With hybrid DFT (HSE06), we obtain for BaLaZn₃In (P3m1) a calculated band gap of 0.00 eV. Calculations on Ta₂TiCN₂ (Ama2) with r2SCAN+rVV10 yield an energy of formation of -1.10 eV per atom. Calculations on Cd₂GeSe₄ (I-42m) with EV93 yield a calculated band gap of 1.90 eV. With vdW-DF2, we obtain for Mg₂LaZn₂ (I4/mmm) (biaxially strained by -2% in the (110) plane) a density of states within about 0.2 eV of the Fermi level of 0.916 states/eV per atom, an energy relative to the unstrained cell of 5.436 meV/atom and a mean in-plane stress, positive in tension of -1.720 GPa. Calculations on Cu₂Al₃ (I4/mmm) with PET-OMat-S (machine-learned potential) yield an energy of formation of -0.13 eV per atom. Calculations on Na₂Cd₂F₄BrCl (I4mm) with DFT (r2SCAN) yield a lowest optical phonon at the zone centre (negative if imaginary) of 42.14 cm⁻¹, a mean electronic relative permittivity of 2.470, a long-wavelength refractive index (mean over directions) of 1.572 and a birefringence (extraordinary less ordinary index) of 0.104. Calculations on In₂OTe₂ (I4₁md) with BEEF-vdW yield a mean electron mass of 0.13 electron masses. Calculations on L12 TiRh₃ (uniaxial strain ∥ [001]: -1.5%) with rSCAN yield a density of states within about 0.2 eV of the Fermi level of 0.868 states/eV per atom, a mean Fermi velocity of 4.262 10⁵ m/s, an energy relative to the unstrained cell of 2.554 meV/atom and a uniaxial stress, positive in tension of -3.962 GPa.